fcc calcium
functional: r2SCAN+rVV10
enthalpy of formation: 0.00 eV atom⁻¹

orthorhombic Zr2Co3Si5 (space group Ibam)
functional: r²SCAN
enthalpy of formation: -0.70 eV atom⁻¹

orthorhombic Tl2Cu2SnTe4 (space group Fmm2)
functional: r²SCAN
enthalpy of formation: -0.23 eV atom⁻¹

BaSn2O3 (space group C2/c)
functional: HSE
enthalpy of formation: -1.81 eV atom⁻¹

rhombohedral Cs3Hg2MnCl9 (space group R-3m)
functional: HSE06+D3
enthalpy of formation: -1.62 eV atom⁻¹

rhombohedral Hf2CN (space group R-3m)
functional: r²SCAN
enthalpy of formation: -1.58 eV atom⁻¹

monoclinic Y3Ni19B10 (space group C2/m)
functional: revTPSS
enthalpy of formation: -0.46 eV atom⁻¹

Pr2TeS (space group R3m)
functional: r2SCAN+rVV10
enthalpy of formation: -2.03 eV atom⁻¹